{"compound": "bare tungsten(110)", "system": "reaction Hf(MeCp)2Me(OMe) → Hf(MeCp)2(OMe)* + Me* (Hf(MeCp)2Me(OMe) = methoxo(methyl)bis(methylcyclopentadienyl)hafnium) at a full inhibitor layer of bis(dimethylamino)dimethylsilane (bound by SiMe2(NMe2)2 → SiC4H12N* + C2H6N*; 1.3 per nm²), 1.48 nm² periodic slab model", "method": "r2SCAN+rVV10", "remark": "an unconfirmed saddle; the inhibitors move aside, over an unknown barrier", "Bader charge of the reacting W atom at the transition state [e]": 0.13, "Bader charge of the reacting Hf atom at the transition state [e]": 2.22, "Bader charge of the reacting C atom at the transition state [e]": -0.53}